With rev-vdW-DF2, we obtain for solid Ga(C8H19N2)Cl2 (C8H19N2 has SMILES CN(C)CC[N-]C(C)(C)C) (molecular crystal, space group P21, 2 formula units per primitive cell, hypothetical packing copied from the Al analogue) a d_avg(Ga–Cl) of 2.212 Å, a d_avg(Ga–N) of 1.955 Å, a closest approach of chlorine and hydrogen atoms in different molecules of 2.71 Å, a closest approach of carbon and hydrogen atoms in different molecules of 2.81 Å and a closest approach of hydrogen atoms in different molecules of 2.28 Å.